* LaPdZnAl2 (space group Imm2): r²SCAN optical reflectivity R at 450 nm 55 %, optical reflectivity R at 550 nm 54 %, optical reflectivity R at 633 nm 59 %, optical reflectivity R at 650 nm 60 %
* BiIn4SnSe8 (space group R3m): r2SCAN+rVV10 optical reflectivity R at 450 nm 35 %, optical reflectivity R at 550 nm 30 %, optical reflectivity R at 633 nm 25 %, optical reflectivity R at 650 nm 25 %